With r2SCAN+rVV10 with HSE06 band edges, we obtain for Sb substituting for Sn (SbSn) in α-SnO (space group No. 129) (remark: further charges may be stable) a transition level above valence band (+1/0) of 0.26 eV and a transition level below conduction band (+1/0) of 0.01 eV.

With r2SCAN with HSE06 band edges, we obtain for an O self-interstitial (O_i) in pectolite (NaCa2Si3O8(OH)) a transition level above valence band (+2/+1) of 0.19 eV, a transition level below conduction band (+2/+1) of 6.57 eV, a transition level above valence band (+1/0) of 1.10 eV, a transition level below conduction band (+1/0) of 5.66 eV, a transition level above valence band (0/-2) of 3.36 eV and a transition level below conduction band (0/-2) of 3.40 eV.

Calculations on the N–N complex (NO–NO) in zircon-type ZrSiO4 with PBE0 yield a transition level above valence band (+1/0) of 2.93 eV and a transition level above valence band (0/-2) of 3.75 eV.

Calculations on interstitial H (H_i) in copper indium aluminum telluride (Cu2InAlTe4) (space group No. 82) with DFT-HSE06 yield a transition level above valence band (+1/-1) of 0.53 eV and a transition level below conduction band (+1/-1) of 1.02 eV.